First-principles data

* HfO2(-111) (monoclinic, fluorinated surface, 18.3 F/nm²), etch step *HfF4 + *O + HF(g) + H2O(g) → *HfF4-F + *O-H + H2O(g) (HF splitting its H-F bond over HfF4 and O, with H2O as the proton's relay), at a site where one Hf atom starts bonded to O at 1.96, O at 1.98, O at 2.22, F at 2.01, F at 2.05, F at 2.14, F at 2.34 Å, 1.31 nm² cell: rev-vdW-DF2//r²SCAN+rVV10 (remark: not checked against measurements; a barrierless path may exist; a better way to the gas may need less; a higher saddle may lie on the way; a lower path may exist; no saddle was found; other bonds change too; the surface is metastable, as it has a lower form) energy barrier from the start of the reaction path 2.41 eV
* clean Si(001)-2×1, reaction Si2H6(g) → Si2H5* + H* (dissociative adsorption) at the two atoms of one dimer (bare Si and bare Si), 2.36 nm² cell: r²SCAN+rVV10 (remark: this method missed its lab check on barriers) activation barrier from the adsorbed state 0.17 eV, apparent barrier referenced to separated reactants -0.46 eV, ΔE‡_rev 2.08 eV, overall energy barrier (largest rise from any state to a later one) 0.17 eV
* amorphous Si3N4 functionalized with NH2 (4.3/nm²) and NH (4.3/nm²), etch step (*N)3SiF + HF(g) + NH3(g) → (*N)2SiF2 + *NH + NH3(g) (HF breaking the Si-N back bond, with NH3 as the proton's relay), at the Si that starts bonded to F at 1.61, N at 1.74, N at 1.74 and N at 1.75 Å, whose 1.74 Å bond breaks, 1.16 nm² cell: r²SCAN+rVV10 (remark: this method missed its lab check on barriers; a higher saddle may lie on the way; its edge-sharing tetrahedra may be unusually reactive; one patch of a glass that a learned potential made; one site of one small amorphous model; the surface is metastable, as it has a lower form) energy barrier from the adsorbed reactants to the transition state 2.11 eV, ΔE‡ measured from the separated reactants 0.62 eV, transition-state energy relative to the adsorbed products 2.11 eV
* otherwise H-covered 4H-SiC(0001) with bilayer steps, reaction PH3(g) → PH2* + H* (dissociative adsorption; PH2 goes to the Si atom and H to the C atom) at an atom of a step's edge and a top atom bonded to it (bare C and bare Si), 2.62 nm² cell: r²SCAN+rVV10 (remark: this method missed its lab check on barriers) activation barrier from the adsorbed state 0.69 eV, apparent barrier referenced to separated reactants -0.41 eV, ΔE‡_rev 2.77 eV
* TiN(100) (clean surface), reaction [C2H3O2]* + MoOCl4 → Cl* + [C2H3O2]MoOCl3* at a full inhibitor layer of acetic acid (bound by AcOH → C2H3O2* + ½ H2; 5.6 per nm²), 1.78 nm² cell: rev-vdW-DF2//r²SCAN+rVV10 (remark: not checked against measurements; an unconfirmed saddle; the adsorbed precursor is ionized, so this holds only at about one per cell) Ea from the adsorbed state 2.32 eV
* otherwise hydrogen-covered silicon (001)-(2×1) surface, reaction B2H6(g) → BH3* + BH3(g) (dissociative adsorption; one BH3 stays on the Ga atom) at the two atoms of one dimer (bare Si and bare Ga), 2.36 nm² cell: HSE06-D3(BJ)//r²SCAN+rVV10 with a CCSD(T) cluster correction (remark: r2SCAN+rVV10 missed its lab check on barriers; the products lie above the transition state; the saddle covers only part of the step) activation barrier from the adsorbed state 0.57 eV, apparent barrier referenced to separated reactants 0.19 eV, effective energy barrier including the desorption step (largest climb from any state to any later state) 0.76 eV
* wurtzite CoO(0001) with 5.7 bridging OH per nm² (a model of cobalt's native oxide), reaction MoO2Cl2 → MoO2Cl* + Cl* at a full inhibitor layer of acetic acid (bound by AcOH + OH* → C2H3O2* + H2O; 5.7 per nm²), 1.40 nm² cell: optB88-vdW//r²SCAN+rVV10 (remark: not checked against measurements; from a constrained structure, not a true saddle; its electronic state is in doubt; this method nearly closes the oxide's gap) Ea from the adsorbed state 1.41 eV
* non-crystalline TiO2 with 4.1 surface OH groups per square nanometer, reaction MoOF4 → MoOF3* + F*, 1.46 nm² cell: optB88-vdW//r²SCAN+rVV10 (remark: r2SCAN+rVV10 missed its lab check on barriers; a lower path may exist; one patch of a glass that a learned potential made) Ea from the adsorbed state 0.62 eV, transition-state energy referenced to the reactants at infinite separation -0.67 eV
* (01-12) surface of InF3, ligand transfer F* + AlCl(CH3)2 → Cl* + AlF(CH3)2, which hands Cl to a top In atom (originally bonded to 6 F), 1.17 nm² cell: HSE06-D3(BJ)//r²SCAN+rVV10 (remark: r2SCAN+rVV10 missed its lab check on barriers; a higher saddle may lie on the way; a lower path may exist; the barrier may be largely the molecule's release from another site; the saddle may be that of another motion) intrinsic activation energy (relative to the adsorbed reactant) 0.99 eV, energy of the TS referenced to the separated reactants -1.15 eV
* amorphous InGaZnO4 with 6.9 OH per nm², reaction O-H* + O-SiH3* → (O)2SiH2* + H2 (later ligand exchange; following O-H* + SiH3(NiPr2) → O-SiH3* + HNiPr2; the grafted Si is bonded to one O of the surface), 1.16 nm² cell: HSE06-D3(BJ)//r²SCAN+rVV10 (remark: r2SCAN+rVV10 missed its lab check on barriers; a higher saddle may lie on the way; may be largely strain; one patch of a glass that a learned potential made) reaction barrier 1.19 eV, barrier for the back reaction of the adsorbed products 1.90 eV
* NH2-terminated α-cristobalite SiO2(101) (4.9 groups per nm²), reaction NH2* + aniline → NHPh* + NH3 (surface group's replacement), 1.63 nm² cell: HSE06-D3(BJ)//r²SCAN+rVV10 with a ωB97M-V cluster correction (remark: not checked against measurements; the surface is metastable, as it has a lower form) Ea (from the adsorbed state) 1.69 eV, E(TS) − E(separated reactants) 0.92 eV, transition-state energy relative to the adsorbed products 1.66 eV, overall Ea (max. rise from any state to a later state, incl. desorption) 1.69 eV
* ZrO2 (amorphous), reaction Zr-O + H2O → Zr-OH + H-O of one molecule with one Zr-O bond, at one 2.05 Å bond picked as typical, with the attacked Zr bonded to 6 O, and the leaving O to 3 Zr at angles of 99° and 125° to the bond: rev-vdW-DF2 on r²SCAN+rVV10 geometries (remark: barely checked against measurements; a learned potential made the glass; other bonds change too; probably about 0.2 eV too low, to judge by coupled cluster on molecules; the search is unsure in glasses with a metal; includes the molecule's move from another atom, where it may react more easily; the attacked bond doesn't fully break) activation energy relative to the molecule's lowest-energy state next to the bond 0.89 eV
* NiAl(110) (clean surface), reaction [C6H6N]* + Hf(NMe2)4 → NMe2* + [C6H6N]Hf(NMe2)3 (Hf(NMe2)4 = tetrakis(dimethylamido)hafnium) at a full inhibitor layer of aniline (bound by aniline → C6H6N* + ½ H2; 4.3 per nm²), less one molecule per cell,, 0.92 nm² cell: optB88-vdW//r²SCAN+rVV10 (remark: not checked against measurements; crowded by its periodic images; from a constrained structure, not a true saddle) Ea from the adsorbed state 1.81 eV
* bare NiO(100), etch step F2(g) → 2 F (each on 1 Ni) (F2 breaking its F-F bond), 1.38 nm² cell: r²SCAN+rVV10 (remark: not checked against measurements; a spin crossing wasn't calculated; no Hubbard U; no saddle was found) energy barrier from the start of the reaction path 0.00 eV
* otherwise H-covered Si(001)-2×1, reaction SiHCl3(g) → SiCl3* + H* (dissociative adsorption) at the two atoms of one dimer (bare Ge and bare Ge), 2.36 nm² cell: ωB97M-V//r²SCAN+rVV10 (remark: r2SCAN+rVV10 missed its lab check on barriers) activation barrier from the adsorbed state 0.68 eV, apparent barrier referenced to separated reactants 0.24 eV, ΔE‡_rev 2.40 eV, overall energy barrier (largest rise from any state to a later one) 0.68 eV
* hydroxylated bixbyite Y2O3(111) surface with a bridging OH density of 3.1 nm⁻², reaction OH* + aniline → NHPh* + H2O (surface group's replacement), 1.94 nm² cell: RPBE//r²SCAN+rVV10 (remark: not checked against measurements; a higher saddle may lie on the way; the product isn't quite the equation's) activation barrier from the adsorbed state 0.74 eV, apparent barrier referenced to separated reactants 0.78 eV, ΔE‡_rev (referenced to an intermediate) 0.30 eV, effective energy barrier including the desorption step (largest climb from any state to any later state) 1.49 eV
* otherwise H-covered Ge(001)-2×1, reaction SnH3* → SnH* + H2(g) (elimination from an adsorbed fragment; the group's H leaves with one of its own H atoms) at the two atoms of one dimer (Ge-SnH3 and Ge-H), 2.56 nm² cell: rev-vdW-DF2//r²SCAN+rVV10 (remark: not checked against measurements; a higher saddle may lie on the way; a lower path may exist; the surface rearranged as it relaxed) reaction barrier 1.21 eV, barrier for the back reaction of the adsorbed products 0.94 eV
* W(110) with 5.3×10¹⁴ Cl/cm² on its terrace, etch step *WCl3 + *Cl → WCl4(g) (the W is an adatom, and takes Cl from the terrace), 1.13 nm² cell: rev-vdW-DF2//r²SCAN+rVV10 (remark: not checked against measurements) energy barrier from the start of the reaction path 0.63 eV, ETS − E_products(ads) 0.09 eV
* Al(111) with 3.6×10¹⁴ H/cm² on its terrace, etch step *AlH2 + *H → AlH3(g) (the Al is an adatom, and takes H from the terrace), 1.10 nm² cell: RPBE//r²SCAN+rVV10 (remark: not checked against measurements; a higher saddle may lie on the way; the saddle may be that of another motion) activation energy Ea -0.03 eV, ETS − E_products(ads) 0.45 eV, overall activation barrier including product desorption (maximum energy increase from any state to a subsequent one) 0.67 eV
* Ru(0001) (clean surface), reaction C5H9O2* → C4H9* + CO2 at a full inhibitor layer of pivalic acid (bound by tBuCOOH → C5H9O2* + ½ H2; 3.8 per nm²), 1.57 nm² cell: RPBE//r²SCAN+rVV10 (remark: r2SCAN+rVV10 missed its lab check on layers' densities and losses; a higher saddle may lie on the way; other bonds change too) activation energy barrier 2.12 eV
* amorphous WO3 with 4.1 OH per nm² (a model of tungsten's native oxide), reaction OH* + Hacac → acac* + H2O (Hacac = acetylacetone (enol)), 1.46 nm² cell: ωB97M-V//r²SCAN+rVV10 (remark: r2SCAN+rVV10 missed its lab check on barriers; one patch of a glass that a learned potential made) Ea from the adsorbed state 1.44 eV, transition-state energy referenced to the reactants at infinite separation 0.34 eV
* Na2Si2O5 (amorphous), reaction Si-O + H2O → Si-OH + H-O of one molecule with one Si-O bond, at one 1.57 Å bond picked for a low transition state, with the attacked Si bonded to 4 O, and the leaving O to 1 Si and 3 Na at angles of 119°, 119° and 120° to the bond: rev-vdW-DF2 on r²SCAN+rVV10 geometries (remark: barely checked against measurements; a learned potential made the glass; other bonds change too; probably about 0.2 eV too low, to judge by coupled cluster on molecules; the search is unsure in glasses with a metal; includes the molecule's move from another atom, where it may react more easily; the attacked bond doesn't fully break) activation energy relative to the molecule's lowest-energy state next to the bond 1.19 eV
* bare TiSi2(001) in the C54 phase, reaction SiMe3(NMe2) → C5H14NSi* + H* (by C-H scission; SiMe3(NMe2) = (dimethylamino)trimethylsilane), 1.57 nm² cell: optB88-vdW//r²SCAN+rVV10 (remark: r2SCAN+rVV10 missed its lab check on barriers; includes a rearrangement of the surface; the slab has a lower form) Ea from the adsorbed state 0.99 eV
* amorphous SiOCN with 11% H (modelled as Si40O40N18C10H14), reaction Si-N + HCl → Si-Cl + H-N of one molecule with one Si-N bond, at the bond with the lowest transition state found: r²SCAN+rVV10 (remark: barely checked against measurements; the glass is a bond-switching model; probably about 0.2 eV too low, to judge by coupled cluster on molecules; the attacked bond doesn't fully break) activation energy relative to the molecule's lowest-energy state next to the bond 0.07 eV